Computed values

- C12H18N2O2 (space group P21/c): HSE06 theoretical least direct gap 6.18 eV, theoretical band gap with spin-orbit coupling 6.12 eV